DFT results

A (10-10)-oriented film of TaCrGe (approximately 12 Å thick, indexed in the ordered unit cell, with Nb on the outermost Ta sites) was studied in HSE06 hybrid DFT, where its net magnetic moment μ equals 0.4 μB/atom.
La4MoSeS2Te8 in Cm was studied in rev-vdW-DF2, where its net magnetic moment μ equals 0.1 μB/atom.
Within r2SCAN meta-GGA, AgMnSe2 (11-20) in P-3m1 (thickness t = 3.8 Å) is found to have a net magnetic moment μ of 1.0 μB/atom.
Within DFT (PBEsol), Ti4CrN5 (110) in I4/mmm (thickness t = 8.4 Å) (remark: not the ground state) is found to have a net magnetic moment μ of 0.2 μB/atom.
Within r2SCAN meta-GGA, Ba2UCoO6 in Fm-3m is found to have a net magnetic moment μ of 0.3 μB/atom.
CoCr2Se4 (001) in C2/m (thickness t = 5.4 Å) was studied in r2SCAN meta-GGA (remark: doubtful: the cells may differ in a second way, such as a distortion that only some of them made, so their differences needn't come from the stated change), where its net magnetic moment μ equals 1.0 μB/atom.
Within DFT (PBEsol), La2CoIr5Rh4 in Immm is found to have a net magnetic moment μ of 0.1 μB/atom.
Fe5Si (10-10) in P-3m1 (thickness t = 6.8 Å) was studied in DFT (PBEsol), where its net magnetic moment μ equals 1.8 μB/atom.
WCo4Al (10-10) in P-3m1 (thickness t = 4.0 Å) was studied in HISS, where its net magnetic moment μ equals 1.4 μB/atom.
Within DFT (PBEsol), In2MnTeO8 in Cmmm is found to have a net magnetic moment μ of 0.2 μB/atom.
Within r2SCAN-L, CrRh3 in P63/mmc (remark: doubtful) is found to have a net magnetic moment μ of 0.4 μB/atom.
Within r2SCAN meta-GGA, PdFe2CoNi in P4mm is found to have a net magnetic moment μ of 1.8 μB/atom.
Ti2Co (001) in I4/mmm (thickness t = 9.5 Å) was studied in BEEF-vdW, where its net magnetic moment μ equals 0.2 μB/atom.
MnCo2Ga3 (110) in P4/mmm (thickness t = 7.8 Å) was studied in DFT (PBEsol), where its net magnetic moment μ equals 0.6 μB/atom.
Within DFT (PBEsol), Ni5Cu (11-20) in P-6m2 (thickness t = 6.1 Å) is found to have a net magnetic moment μ of 0.5 μB/atom.
FeIr3Ga2 (101) in P4/mmm (thickness t = 8.5 Å) was studied in DFT (PBEsol), where its net magnetic moment μ equals 0.6 μB/atom.